Simulation summary

InAlP2 in the P-4m2 structure with 12.5% Sn occupancy of the In sublattice (1.4×10²¹ cm⁻³), ordered alloy, neutral dopants in a periodic supercell, undoped r2SCAN lattice parameters, without SOC; LAK on r2SCAN geometries (remark: not checked against measurements; its carriers are neither clearly free nor bound); theoretical band center of the majority-spin Sn s states within the gap relative to E_VBM: 2.24 eV; theoretical E − EV at the bottom of the majority-spin Sn s gap level: 1.96 eV; theoretical top of the majority-spin Sn s level in the gap above the valence band edge: 2.41 eV; filling fraction of the majority-spin Sn s state in the bandgap: 86 %; on-site Sn contribution to the majority-channel Sn s state in the forbidden gap: 29 %